Within GGA-PBEsol, CoRuAgCu (Pmm2) (remark: without LO-TO splitting) is found to have a highest zone-center phonon of 255 cm-1. YFeGa5 (P4/mmm) was studied in GGA-PBEsol, where its volume equals 16.7 Å³/atom.